Computed values

At the r²SCAN with HSE06 band edges level, a nickel arsenide/4H-SiC(000-1) Schottky contact (remark: this method failed its lab check) shows an electron barrier height of 1.44 eV and a hole barrier height of 1.69 eV. According to HSE06 + spin-orbit coupling, the InGaAs (In content 12.5%)/AlAsP (P content 6.25%) heterojunction, strained to GaAs (001) has a conduction-band edge of the second layer above that of the first layer of 0.234 eV, a valence-band edge of the first layer above that of the second layer of 0.663 eV, a calculated band gap E_g of the first layer of 1.089 eV and a calculated band gap E_g of the second layer of 1.987 eV. According to r2SCAN meta-GGA, a film of crystalline MoTaC2 on alumina, with 2 O/nm² at the interface (remark: a learned potential made the glass; this method failed its lab check) has an effective work function of 5.284 eV. At the HSE06 + spin-orbit coupling level, the In0.375Ga0.625P0.4375Sb0.5625/indium arsenide heterojunction, strained to GaSb (001) shows a conduction-band edge of the second layer above that of the first layer of -0.596 eV, a valence-band edge of the first layer above that of the second layer of 0.328 eV, a calculated band gap E_g of the first layer of 0.531 eV and a calculated band gap E_g of the second layer of 0.263 eV. At the r²SCAN+rVV10 level, a film of cubic LaMg(110) on orthorhombic ScAlN2(110) [wurtzite (10-10)] shows a smallest cross-interface atomic separation of 2.29 Å and an interface dipole of 1.02 eV. According to r²SCAN+rVV10, a film of rhombohedral La4Ti3O12(10-14) on cubic silicon(100) has a work of separation per unit area of 1.65 J/m^2, a smallest cross-interface atomic separation of 1.69 Å and an interface dipole of -2.38 eV. According to r²SCAN+rVV10 with HSE06 band edges, cubic ceria(111) grown on rhombohedral Bi2GeTe4(0001) has a valence-band edge of the film above that of the substrate of -2.18 eV. According to HSE06 hybrid DFT, Sn substituting for Ge or Si at the Ge/Si(001) heterointerface (impurity sheet density 1.69×10¹⁴ cm⁻²) has a dopant segregation energy (interface minus Si bulk) of -0.04 eV, a dopant segregation energy (interface minus Ge bulk) of 0.00 eV, a partition energy ΔE_part (in Ge relative to in Si) of -0.04 eV and a shift in the band lineup of Ge with respect to Si of -0.01 eV. According to r2SCAN meta-GGA, a NbCr2/c-BN(001) Schottky contact has an interface energy per unit area of 3.45 J/m^2. At the r²SCAN+rVV10 level, a film of D0a TaNi3(001) on hexagonal tungsten disulfide (0001) shows a smallest cross-interface atomic separation of 2.17 Å and an interface dipole of 0.24 eV. At the r²SCAN+rVV10 level, a film of trigonal Ti3O(10-10) on rock-salt terbium nitride (100) (remark: this method failed a lab check: work of separation) shows a work of separation per unit area of 3.71 J/m^2. According to HSE06 + spin-orbit coupling, the germanium/Al0.6875Ga0.3125P0.8125Sb0.1875 heterojunction, strained to Ge (110) has a valence-band edge of the first layer above that of the second layer of 1.001 eV, a calculated band gap E_g of the first layer of 0.716 eV and a calculated band gap E_g of the second layer of 1.668 eV. At the r²SCAN+rVV10 level, a film of orthorhombic barium titanate (010) on spinel magnesium orthogermanate (110) shows a work of separation per unit area of 3.05 J/m^2, a smallest cross-interface atomic separation of 1.77 Å and an interface dipole of -1.40 eV. According to r2SCAN meta-GGA, a film of crystalline trinickel aluminide on zirconia, with 2 O/nm² at the interface (remark: a learned potential made the glass; this method failed its lab check) has an effective work function of 4.188 eV. According to r2SCAN meta-GGA, a film of largely disordered CdNi on zirconia, with 4.5 O/nm² at the interface (remark: a learned potential made the glass) has a work function Φ of the detached electrode of 4.877 eV. At the r²SCAN with HSE06 band edges level, a NbNi3/β-Ga2O3(001) Schottky contact (remark: this method failed its lab check) shows an electron barrier height of 0.29 eV and a hole barrier height of 3.89 eV. According to r2SCAN meta-GGA, a Lu3Si5/silicon(111) Schottky contact, with segregated Ag has an interface energy per unit area of 0.59 J/m^2. At the r²SCAN with HSE06 band edges level, an aluminum/indium arsenide (001) Schottky contact (remark: this method failed a lab check: a barrier's change between two contacts on one III–V crystal; this method failed a lab check: a barrier's change between two nitrides or other such compounds on Si or Ge) shows an electron barrier height of -0.47 eV and a hole barrier height of 0.72 eV. Experimentally, Al on InAs has a Schottky barrier for holes of 0.38 eV ((110) face, 80 K, p-type, atomically clean or etched surface). According to r²SCAN+rVV10, rock salt-structured zirconium nitride (110) covered by copper(111) has an interface separation energy of 2.73 J/m^2, a work of adhesion (capped at twice the metal surface energy) of 2.73 J/m^2, a contact angle (CA) of 62 ° and an equilibrium interface separation d_eq of 2.25 Å. At the r²SCAN with HSE06 band edges level, a CuZn/H-terminated diamond(001) Schottky contact (remark: this method failed its lab check) shows an electron barrier height of 4.91 eV and a hole barrier height of 0.39 eV. At the HSE06 + spin-orbit coupling level, the In0.625Al0.375As0.0625P0.9375/Zn0.875Mg0.125S0.0625Se0.9375 heterojunction, strained to In0.1875Al0.8125As (110) (remark: this method failed a lab check: barrier for electrons) shows a conduction-band edge of the second layer above that of the first layer of -0.308 eV. At the dielectric-dependent PBE0 level, amorphous InLuO3 on GaN (remark: a learned potential made the glass) shows a calculated gate dielectric bandgap of 3.678 eV. According to r²SCAN+rVV10, F-43m SiGe(110) on I-42d CuInS2(110) has a work of separation per unit interface area of 1.97 J/m^2, a min. cross-interface atomic distance of 2.23 Å and an interface dipole of 0.24 eV. According to r²SCAN+rVV10 with HSE06 band edges, P63/mmc Ta2GaC(0001) on P42/mnm CoF2(101) (remark: this method failed a lab check: a barrier's change between two metals on one substrate) has an electron barrier height of 3.06 eV and a hole barrier height of 1.90 eV. At the HSE06 + spin-orbit coupling level, the AlGaN (Al content 62.5%)/AlGaN (Al content 12.5%) heterojunction, strained to AlN (0001) (remark: this method failed a lab check: barrier for holes) shows a valence-band edge of the first layer above that of the second layer of -0.488 eV. At the r2SCAN meta-GGA level, S in place of Ge or Si at the interface of Si on Si0.75Ge0.25(001) (1.66×10¹⁴ per cm²) (remark: the alloy is an ordered stand-in) shows an interface segregation energy with respect to a bulk-like site in Si0.75Ge0.25 of 0.01 eV, a dopant segregation energy (interface minus Si bulk) of -0.06 eV and an energy to move the impurity from the Si0.75Ge0.25 interior to the silicon interior of 0.06 eV. At the r²SCAN+rVV10 with HSE06 band edges level, cubic lithium antimonide (100) grown on cubic gallium antimonide (110) shows a valence-band edge of the film above that of the substrate of 0.06 eV and a conduction-band edge of the film above that of the substrate of 0.47 eV. According to r²SCAN+rVV10, a film of ferroelectric orthorhombic hafnium oxide (100) on tetragonal molybdenum dioxide (001) (remark: this method missed its lab check) has an out-of-plane static permittivity of the film's bulk crystal of 18.5 and an optical permittivity ε_opt of the film material (bulk crystal, along the film normal) of 4.67. According to r²SCAN+rVV10 with HSE06 band edges, cubic cadmium selenide (110) grown on tetragonal copper gallium telluride (110) has a valence-band edge of the film above that of the substrate of -1.06 eV. According to r²SCAN+rVV10, a film of antifluorite dirhodium phosphide (111) on fluorite-type nickel disilicide (111) has a work of separation per unit area of 3.15 J/m^2, a smallest cross-interface atomic separation of 2.54 Å and a contact potential difference Φ(film) − Φ(substrate) of 0.01 eV. At the r2SCAN meta-GGA level, a film of Rh3W on hafnium oxide (remark: a learned potential made the glass; this method failed a lab check: effective work function on HfO₂) shows an effective work function of 4.441 eV. At the r²SCAN+rVV10 level, I41md NbP(103) on R-3m GeSb2Te4(0001) shows a smallest cross-interface atomic separation of 2.94 Å and an interface dipole of 0.62 eV.